Compound & Case & Theory & Remark & Binding energy (positive if bound) relative to interstitial H 4.3 Å into the β-Ga2O3 (Fermi level at the VBM of β-Ga2O3) [eV] & Binding energy (positive if bound) relative to interstitial H 4.3 Å into the β-Ga2O3 (Fermi level at the CBM of β-Ga2O3) [eV] \\
\hline
W on Ga's site with added H near the interface of amorphous Al2O3 on β-Ga2O3(-201) & β-Ga$_{2}$O$_{3}$, 7.0 Å from interface 1 & r²SCAN & one site in one model; the passivant doesn't stay bonded at the defect; its depth differs with its charge; not checked against measurements & -1.02 & -0.15 \\